Simulation summary

InSe with Cd impurities at 10^18 cm⁻³, grown at 650 °C under conditions corresponding to 1 on a scale from anion-poor (0) to anion-rich (1) by HSE06 defect energies with PBEsol spin-orbit shift → acceptor energy level 0.137 eV
CdBr2 [R-3m] by r2SCAN+D4 → density ρ 5.14 g/cm^3, decomposition energy (negative if stable) -110 meV/atom; vs experiment: CdBr2 (C19, R-3m): density = 5.192 g/cm³